formula  space group  system  method  remark  result
SiH2SiH2* dissociation to 2 SiH2* on the Si termination of Mo3Si(110), precovered with 5.9 O per nm²  -  1.35 nm² cell  RPBE//rev-vdW-DF2  not checked against measurements; an adsorbate has partly split; the layer rearranges into a higher form than its reference, and a lower one may exist  reaction energy for separately adsorbed reactants and products -0.17 eV
ZrSi2  Cmcm  unsupported 0.84-nm-thick nanosheet with (110) faces, made, 14 atomic layers, both faces Si-terminated and cut 0.37 Å above the next Si layer  PBEsol on rescaled r2SCAN geometries  this method missed its lab check on elements' work functions  electron work function 5.02 eV
MgZnO2 in space group Pmc2₁ with 3.12% Mo substitution on the Mg sublattice, 6.6×10²⁰ cm⁻³  -  ordered alloy, periodic array of neutral dopants, at the undoped r2SCAN lattice, site symmetry 1, no spin-orbit coupling  TASK on r2SCAN geometries  not checked against measurements; another form is close in energy, and other methods may prefer it; dopant states pin the Fermi level, so the carrier count is an estimate  calculated lowest maj.-spin in-gap IB mean energy, E − E_VBM 2.17 eV; calculated E_min(IB, majority spin) − E_VBM for the lowest in-gap impurity band 2.17 eV; calculated upper edge of the lowest majority-spin in-gap impurity band above the VBM 2.18 eV; occupancy f of the lowest majority-spin impurity band (IB) in the gap 100 %; localisation on the Mo atom of the lowest majority-spin in-gap impurity band 78 %; share of the lowest majority-spin impurity band in the gap residing on Mo's neighboring atoms 15 %
4H-SiC  P6_3mc  complex formed by a titanium substitutional on silicon and a nitrogen substitutional on carbon, 4H polytype, charge 0, spin 1/2, on the hexagonal site of C and the quasi-cubic site of Si, about Cs symmetry, nucleus: Si with 1 N at 1.83 Å and 3 C at 1.86 to 1.89 Å, 3.0 Å from the atom with the most spin  DD-PBE0 on HSE06 geometries  the isotropic part lacks core polarization  ²⁹Si isotropic hyperfine coupling constant -25.4 MHz; axial spin-dipolar term b of the ²⁹Si A-tensor (A∥ = a_iso + 2b) -0.41 MHz